First-principles data

- Sm4(HO2)(SeO4)4(OH)3 (P1): r²SCAN+rVV10 STH binding energy 1.50 eV, self-trapped hole (STH) level above Ev 2.92 eV
- Zn(OH)F (Pnma): DFT (r2SCAN) STH binding energy 0.53 eV, self-trapped hole (STH) level above Ev 1.70 eV
- orthorhombic beryllium silicon nitride (BeSiN2) (Pmc21): DFT (r2SCAN) STH binding energy 0.13 eV, self-trapped hole (STH) level above Ev 0.91 eV
- monoclinic Al1 Li1 N4 Si2 (Pc): DFT (r2SCAN) STH binding energy 0.38 eV, self-trapped hole (STH) level above Ev 1.35 eV
- Hg2SO4 (P2/c): r²SCAN+rVV10 STH binding energy 0.10 eV, self-trapped hole (STH) level above Ev 1.69 eV
- wurtsalt ZnZrN2 (P3m1): DFT (r2SCAN) (remark: no self-trapped carrier was found) STH binding energy 0.00 eV
- zircon-type hafnium orthosilicate: DFT (r2SCAN) STH binding energy 0.36 eV, self-trapped hole (STH) level above Ev 1.35 eV, O-site self-trapped hole (STH) level above the valence band edge 1.35 eV
- triclinic H3 K4 N7 O21 (P1): r²SCAN+rVV10 STH binding energy 0.83 eV, self-trapped hole (STH) level above Ev 1.79 eV
- tetragonal B2 Be1 Ge2 O8 (I41/acd): DFT (r2SCAN) STH binding energy 0.58 eV, self-trapped hole (STH) level above Ev 1.78 eV
- BaSi(BO3)2 (R-3c): DFT (r2SCAN) STH binding energy 0.77 eV, self-trapped hole (STH) level above Ev 2.08 eV
- tetragonal Br1 F4 Li1 (I-4): DFT (r2SCAN) STH binding energy 1.15 eV, self-trapped hole (STH) level above Ev 3.14 eV
- monoclinic Ba1 Hf1 O8 V2 (C2/m): DFT (r2SCAN) STH binding energy 0.67 eV, self-trapped hole (STH) level above Ev 1.84 eV